Calculated properties

At the PET-OMat-S+D3(BJ) (machine-learned potential) level, the neutral mercury self-interstitial (Hg_i) in Hg3Zn3Se5Te (P3m1, no. 156) (36-atom cell, from the pure elements) shows a formation energy E_f of 0.60 eV.